Computed values

We ran DFT (PBEsol) on a sheet of SnGeSb4Te4Se4 and found that its enthalpy of mixing from the two-dimensional end members SnGeSb4Te8 and SnGeSb4Se8 of the same structure type is 16.09 meV/atom.